Simulation summary

We ran r2SCAN on Co₂FeW (space group #225) and found that its mean Bader charge on tungsten atoms is 0.41 e, its mean Bader charge on iron atoms is 0.30 e and its mean Bader charge on cobalt atoms is -0.36 e.
When AgRhSr₂N (space group #123) is calculated with r2SCAN, the mean Bader charge on strontium atoms is 1.37 e, the mean Bader charge on rhodium atoms is -0.36 e, the mean Bader charge on silver atoms is -1.03 e and the mean Bader charge on nitrogen atoms is -1.34 e.
When PuCaBr₆ (space group #148) is calculated with r2SCAN+U, the mean Bader charge on calcium atoms is 1.59 e, the mean Bader charge on plutonium atoms is 2.13 e and the mean Bader charge on bromine atoms is -0.62 e.
When Ti₄C₂AsSe (space group #187) is calculated with r2SCAN, the mean Bader charge on titanium atoms is 1.61 e, the mean Bader charge on carbon atoms is -2.04 e, the mean Bader charge on arsenic atoms is -1.20 e and the mean Bader charge on selenium atoms is -1.17 e.
We ran r2SCAN on AgCuSc₂ (space group #123) and found that its mean Bader charge on scandium atoms is 1.52 e, its mean Bader charge on copper atoms is -1.43 e and its mean Bader charge on silver atoms is -1.62 e.
When AgBaI₃ (space group #12) is calculated with r2SCAN+rVV10, the mean Bader charge on silver atoms is 0.35 e, the mean Bader charge on barium atoms is 1.52 e and the mean Bader charge on iodine atoms is -0.62 e.
We ran r2SCAN on ordered Sn₀.₇₅Ge₀.₂₅ (space group #115) and found that its mean Bader charge on tin atoms is 0.11 e and its mean Bader charge on germanium atoms is -0.32 e.
When RbTh₂P₃O₁₂ (space group #15) is calculated with r2SCAN, the mean Bader charge on rubidium atoms is 0.90 e, the mean Bader charge on thorium atoms is 2.95 e, the mean Bader charge on phosphorus atoms is 3.87 e and the mean Bader charge on oxygen atoms is -1.54 e.
When C₁₂H₁₀Hg (space group #14) is calculated with r2SCAN+rVV10, the mean Bader charge on mercury atoms is 0.55 e, the mean Bader charge on carbon atoms is -0.08 e and the mean Bader charge on hydrogen atoms is 0.04 e.
When YCoGa (space group Pnma) is calculated with r2SCAN, the mean Bader charge on yttrium atoms is 1.56 e, the mean Bader charge on cobalt atoms is -0.78 e and the mean Bader charge on gallium atoms is -0.78 e.
We ran r2SCAN on Pd8AsP2 (space group C2/m) and found that its mean Bader charge on palladium atoms is -0.03 e, its mean Bader charge on arsenic atoms is 0.12 e and its mean Bader charge on phosphorus atoms is 0.06 e.
We ran r2SCAN on TiLa₃N₄ (space group #31) and found that its mean Bader charge on lanthanum atoms is 1.69 e, its mean Bader charge on titanium atoms is 1.94 e and its mean Bader charge on nitrogen atoms is -1.75 e.
We ran r2SCAN+U on TiMnO₃ (space group #167) and found that its mean Bader charge on manganese atoms is 1.54 e, its mean Bader charge on titanium atoms is 2.40 e and its mean Bader charge on oxygen atoms is -1.31 e.
When NaTiO₅As (space group #14) is calculated with r2SCAN, the mean Bader charge on sodium atoms is 0.90 e, the mean Bader charge on titanium atoms is 2.37 e, the mean Bader charge on arsenic atoms is 2.86 e and the mean Bader charge on oxygen atoms is -1.23 e.
We ran r2SCAN on CuNi₂MnN (space group #123) and found that its mean Bader charge on manganese atoms is 1.00 e, its mean Bader charge on nickel atoms is 0.28 e, its mean Bader charge on copper atoms is -0.18 e and its mean Bader charge on nitrogen atoms is -1.38 e.
We ran r2SCAN on PdRhTa₂ (space group #139) and found that its mean Bader charge on tantalum atoms is 1.00 e, its mean Bader charge on rhodium atoms is -1.03 e and its mean Bader charge on palladium atoms is -0.98 e.
When Sn₆NiLa₂ (space group #38) is calculated with r2SCAN, the mean Bader charge on lanthanum atoms is 1.42 e, the mean Bader charge on nickel atoms is -0.61 e and the mean Bader charge on tin atoms is -0.37 e.
When Cu₂SrF₈ (space group #97) is calculated with r2SCAN, the mean Bader charge on strontium atoms is 1.77 e, the mean Bader charge on copper atoms is 1.60 e and the mean Bader charge on fluorine atoms is -0.62 e.
We ran r2SCAN+rVV10 on Cs2NiP2 (space group Cmcm) and found that its mean Bader charge on cesium atoms is 0.72 e, its mean Bader charge on nickel atoms is 0.07 e and its mean Bader charge on phosphorus atoms is -0.75 e.
When Tl₂B₄O₇ (space group #2) is calculated with r2SCAN, the mean Bader charge on thallium atoms is 0.79 e, the mean Bader charge on boron atoms is 2.43 e and the mean Bader charge on oxygen atoms is -1.61 e.
When Ru₂Ba₃O₇ (space group #65) is calculated with r2SCAN+rVV10, the mean Bader charge on barium atoms is 1.55 e, the mean Bader charge on ruthenium atoms is 1.80 e and the mean Bader charge on oxygen atoms is -1.18 e.
We ran r2SCAN on VZn (space group P4/mmm) and found that its mean Bader charge on vanadium atoms is 0.59 e and its mean Bader charge on zinc atoms is -0.59 e.
We ran r2SCAN on AlZnIr₂Ni₂Ti₂ (space group #115) and found that its mean Bader charge on titanium atoms is 1.50 e, its mean Bader charge on nickel atoms is -0.49 e, its mean Bader charge on iridium atoms is -2.09 e, its mean Bader charge on zinc atoms is 0.22 e and its mean Bader charge on aluminum atoms is 1.92 e.
When V₂P₄S₁₃ (space group #2) is calculated with r2SCAN+rVV10, the mean Bader charge on vanadium atoms is 1.53 e, the mean Bader charge on phosphorus atoms is 1.57 e and the mean Bader charge on sulfur atoms is -0.72 e.